First-principles data

When MnPd2Ga (space group I4/mmm) is calculated with DFT-r2SCAN, the lattice parameter along the a axis is 4.032 Å, the unit-cell edge length c is 7.155 Å, the crystallographic density Dx is 9.638 g/cm3, the average distance from each atom to its closest neighbor is 2.695 Å and the shortest interatomic distance is 2.695 Å.

We ran DFT-r2SCAN on a Pd atom occupying a Cu lattice site in Cu2Al3 (space group P-3m1) (1 in 12) and found that its lattice parameter along the a axis is 4.122 Å, its unit-cell edge length c is 4.983 Å, its average bond length at the dopant site (11 nearest neighbors) is 2.636 Å and its volume change per atom is 0.933 %.

When LaSb2O4Br (space group P4/mmm) is calculated with DFT-HSE06, the lattice parameter along the a axis is 3.861 Å, the unit-cell edge length c is 9.228 Å, the crystallographic density Dx is 6.351 g/cm3, the average distance from each atom to its closest neighbor is 2.369 Å and the average distance between Br and its 20 nearest neighbours is 3.594 Å.

When Sn4S5 (space group I4/m) is calculated with DFT-r2SCAN, the lattice parameter along the a axis is 8.886 Å and the unit-cell edge length c is 5.581 Å.

When In2GaAs2Sb (space group I-4m2) is calculated with DFT-r2SCAN, the lattice parameter along the a axis is 4.320 Å, the unit-cell edge length c is 18.39 Å, the crystallographic density Dx is 5.526 g/cm3, the average distance from each atom to its closest neighbor is 2.610 Å and the shortest interatomic distance is 2.526 Å.

We ran DFT-HSE06 on LaFeF6 (space group Fm-3m) and found that its lattice parameter along the a axis is 8.533 Å, its crystallographic density Dx is 3.301 g/cm3, its average distance from each atom to its closest neighbor is 1.985 Å and its shortest interatomic distance is 1.936 Å.

We ran DFT-r2SCAN on a Re atom occupying an Al lattice site in aluminum arsenide (1 in 27) and found that its lattice parameter along the a axis is 5.679 Å, its average bond length at the dopant site (4 nearest neighbors) is 2.417 Å and its volume change per atom is 0.034 %.

When a Pb atom occupying a Si lattice site (site 1 of 7) in ordered Sn0.25Ge0.3125Si0.4375 (space group Cm) (1 in 14) is calculated with DFT-r2SCAN, the lattice parameter along the a axis is 28.07 Å, the lattice parameter b is 4.104 Å, the unit-cell edge length c is 7.155 Å, the average bond length at the dopant site (4 nearest neighbors) is 2.697 Å and the volume change per atom is 2.369 %.